DFT results

According to r²SCAN, an O atom (bonded to 1 In and 2 Ga; 2.92 Å from the defect) at interstitial H (charge -1; as H on metal; nearest metals Ga at 1.7 Å, In at 2.3 Å, Ga at 2.5 Å, Ga at 2.6 Å and Zn at 3.1 Å) in InGaZnO4 quenched into the amorphous state at 270 K ps⁻¹ (remark: such values missed their lab check; a learned potential made the glass; usually not the lowest form at this charge) has a ¹⁷O quadrupolar coupling constant C_Q of 3.37 MHz and a η (EFG) of 0.84.
According to r²SCAN with semicore states, an O atom (bonded to 3 In and 1 Ga at 1.92 to 2.42 Å) in non-crystalline In–Ga–Zn oxide with [In]:[Ga]:[Zn] = 2:1:1 (defect-free, quenched sample 2) (remark: such values missed their lab check; a learned potential made the glass) has a ¹⁷O quadrupolar coupling constant C_Q of 1.36 MHz.
According to LAK on r²SCAN geometries, an O atom (bonded to 2 Ga and 1 Zn; 3.65 Å from the defect) at interstitial H (charge +1; as a hydroxyl; nearest metals Zn at 2.5 Å, In at 2.5 Å, Ga at 2.5 Å, Zn at 2.6 Å and In at 2.7 Å) in amorphous In-Ga-Zn oxide (In:Ga:Zn = 1:3:2) (remark: such values missed their lab check; a learned potential made the glass) has a ¹⁷O quadrupolar coupling constant C_Q of 5.10 MHz.
According to HSE06 on r²SCAN geometries, an O atom (bonded to 1 In, 1 Ga and 2 Zn; 3.01 Å from the defect) at interstitial H (charge -1; as H on metal; nearest metals Zn at 1.6 Å, In at 1.9 Å, In at 3.0 Å, Zn at 3.3 Å and Zn at 3.3 Å) in non-crystalline In–Ga–Zn oxide with [In]:[Ga]:[Zn] = 2:2:1 (remark: such values missed their lab check; a learned potential made the glass; usually not the lowest form at this charge; includes a lasting rearrangement of the glass) has a ¹⁷O quadrupolar coupling constant C_Q of 2.94 MHz.